formula, symmetry, system, functional, N height above the topmost atom of the film [Å], closest contact distance from adsorbed nitrogen to any osmium atom [Å]
Os, "P63/mmc, no. 194", "substrate-free layer, 1.08 nm thick, parallel to the (0001) plane, 5 layers of atoms, upper face decorated with ordered nitrogen adatoms at an areal density of 7.7 nm⁻²", r²SCAN, 1.12, 1.95